First-principles data

According to SevenNet-l3i5 (machine-learned potential), Cu3InO2 (space group Cmce, No. 64) (remark: without LO-TO splitting) has a highest zone-center phonon frequency of 606 cm-1.
According to hybrid DFT (HSE06), a neutral K vacancy in KCuTe (space group P-6m2) (24-atom cell, from the pure elements) (remark: doubtful: it includes the strain energy of another functional's geometry) has a formation energy of 2.29 eV.
According to HISS, the (001) surface of PbClBr (space group Pnma) (13.7 Å film) has an electron affinity of 3.48 eV.
At the DD-RSH-CAM level, Cl3GeK (space group P-1, No. 2) shows a calculated widest gap near the Fermi level of 6.098 eV and a calculated gap between filled and empty levels of 6.098 eV.